DFT results

amorphous SiO2 with one OH group to six Si (modelled as Si36O75H6), reaction Si-O + H2S → Si-SH + H-O of one molecule with one Si-O bond, at one 1.61 Å bond picked for a low transition state, with the attacked Si bonded to 4 O, and the leaving O to 2 Si at an angle of 140° to the bond, before the molecule comes
functional: r²SCAN+rVV10
remark: the glass is a bond-switching model
Bader charge on the attacked Si atom: 3.26 e
net Bader charge on the departing O: -1.62 e

Hf2Si2O5N2 glass, reaction Si-O + HBr → Si-Br + H-O of one molecule with one Si-O bond, at one 1.59 Å bond picked as typical, with the attacked Si bonded to 4 O, and the leaving O to 1 Si and 1 Hf at an angle of 129° to the bond, before the molecule comes
functional: r²SCAN+rVV10
remark: a learned potential made the glass
Bader charge on the attacked Si atom: 3.24 e
net Bader charge on the departing O: -1.50 e

amorphous SiO_x (x = 1.5) in a supercell of composition Si44O66, reaction Si-O + NH3 → Si-NH2 + H-O of one molecule with one Si-O bond, at the transition state of one 1.63-Å bond, selected as giving a low product energy, whose attacked Si carries 4 O and whose leaving O carries 2 Si set at 153° to the bond
functional: r²SCAN+rVV10
remark: the glass is a bond-switching model
Bader charge on the attacked Si atom: 3.24 e
net Bader charge on the departing O: -1.53 e
partial charge (Bader) on the molecule's N: -1.50 e
QTAIM charge of the transferred H atom: 0.55 e

silicon-rich amorphous SiN:H network in which H makes up 13% of the atoms (Si52N56H16 cell), reaction Si-N + HBr → Si-Br + H-N of one molecule with one Si-N bond, at one 1.82 Å bond picked as typical, with the attacked Si bonded to 3 N and 1 Si, and the leaving N to 3 Si at angles of 104° and 113° to the bond, in the product
functional: r²SCAN+rVV10
remark: the glass is a bond-switching model; the molecule falls apart with no barrier; the attacked bond doesn't fully break
Bader charge on the attacked Si atom: 2.34 e
net Bader charge on the departing N: -1.99 e
partial charge (Bader) on the molecule's Br: -0.66 e
QTAIM charge of the transferred H atom: 0.43 e